1. niobium(II) sulfide [P4/nmm, No. 129]: r²SCAN+rVV10 K0 149 GPa
2. ordered Sc₀.₅Al₀.₅HfN [P6₃/mmc, No. 194]: r2SCAN K0 175 GPa
3. La2BN3 [P21/c]: r2SCAN K0 105 GPa
4. TlY₃F₁₀ [Fm-3m, No. 225]: r2SCAN K0 97 GPa
5. Cs₂NiO₄ [Pnma, No. 62]: r2SCAN K0 26 GPa
6. Ba5Hg3O [I4/mcm]: r²SCAN+rVV10 K0 21 GPa
7. Nd₆O₇Se₂ [P-3m1, No. 164]: r2SCAN K0 117 GPa
8. CsTa2WTeSe3S2 [P1]: r2SCAN K0 35 GPa
9. NiAlCrO₄ [Imma, No. 74]: r²SCAN+U K0 197 GPa
10. Ca₃Y₂Si₃O₁₂ [I4₁/acd, No. 142]: r2SCAN K0 144 GPa
11. BiMg₂ScMo₆O₂₄ [Pc, No. 7]: r2SCAN K0 22 GPa
12. Sr₄Cu(AsO₄)₃ [I-42d, No. 122]: r2SCAN K0 62 GPa
13. Ta2W17Ir [P4/nmm]: r2SCAN K0 305 GPa
14. BaPtGe [P2₁3, No. 198]: r2SCAN K0 73 GPa
15. Sc₄BiAs₃ [Pm-3m, No. 221]: r²SCAN+rVV10 K0 85 GPa
16. Sc₅Hf₅C₂N₈ [R-3m, No. 166]: r2SCAN K0 238 GPa